Calculated properties

Task: estimate the HSE06+D3 result for a sheet of HfW2O8 (P-3m1) (2 layers).
Answer: calculated band gap 5.29 eV

Q: What does r2SCAN give for the (110) surface of ZrNiCuAl (No. 216) (4.3 Å thick film)?
A: The calculated band gap is 0.18 eV.

Task: estimate the HSE06 result for RbCdSbBr5Cl (No. 1).
Answer: calculated band gap 3.83 eV

Task: estimate the HSE06 result for the (010) surface of Cu2SnS3 (No. 43) (17.1 Å thick film).
Answer: calculated band gap 0.83 eV

Task: estimate the optB86b-vdW result for Pd2Au2Ag3 (No. 12).
Answer: calculated band gap 0.00 eV

Q: What does HSE06 give for RbNa5As2 (P3m1)?
A: The calculated band gap is 0.43 eV.

Q: What does PBEsol give for CuAgZnSnS4 (P21)?
A: The calculated band gap is 0.00 eV.
When CuAgZnSnS4 (phase not stated) is measured, the band gap is 1.4 eV.

Task: estimate the r2SCAN result for Ba2SrIn (No. 82).
Answer: calculated band gap 0.00 eV

Task: estimate the MS1 result for a sheet of As2Se3 (P-3m1) (2 layers).
Answer: calculated band gap 0.76 eV
In the lab, bulk As2Se3 (amorphous) shows an optical gap of 1.76 eV (300 K, liquid quenched).

Q: What does TM give for SbS2 (C2/m)?
A: The calculated band gap is 0.92 eV.

Q: What does HSE06 give for Zr3NbC2N2 (No. 166)?
A: The calculated band gap is 0.00 eV.

Q: What does HISS give for the (100) surface of Nb2Ti3C5 (No. 12) (13.3 Å thick film)?
A: The calculated band gap is 0.00 eV.

Task: estimate the HSE06 result for the (110) surface of InSn2Sb (No. 122) (9.3 Å thick film).
Answer: calculated band gap 0.00 eV

Q: What does HISS give for GdPtAl4Ge2 (C2/m)?
A: The calculated band gap is 0.00 eV.

Task: estimate the HSEsol result for a (10-10) film of CaMgAu2 (~9 Å thick, indexed on the ordered crystal's axes).
Answer: calculated band gap 0.00 eV

Task: estimate the r2SCAN result for the (110) surface of Sc4ZrPd5 (P4/mmm) (6.8 Å film).
Answer: calculated band gap 0.00 eV

Q: What does HSEsol give for a sheet of InGaSSe2 (No. 160) (1L)?
A: The calculated band gap is 1.30 eV.

Task: estimate the HSE06 result for MoB (Pnma).
Answer: calculated band gap 0.00 eV
In experiments on MoB (phase not stated), the band gap is 0 eV (a metal, no gap).

Q: What does r2SCAN+SOC give for Ba4Cu3 (No. 12)?
A: The calculated band gap is 0.00 eV.

Q: What does N12-SX give for the (010) surface of K2CaSn2S4 (C2/m) (4.0 Å film)?
A: The calculated band gap is 2.23 eV.

Task: estimate the PBEsol result for Sc2Rh3Sn2 (No. 8).
Answer: calculated band gap 0.00 eV

Task: estimate the PBEsol result for a (0001) film of Ti2W3 (≈9-Å-thick layer, film plane {111} in the underlying cubic frame).
Answer: calculated band gap 0.00 eV

Task: estimate the HSE06 result for Cs6AgAuO2 (No. 187).
Answer: calculated band gap 2.30 eV

Task: estimate the HSE06 result for the (100) surface of ZrAg5 (No. 12) (13.1 Å thick film).
Answer: calculated band gap 0.00 eV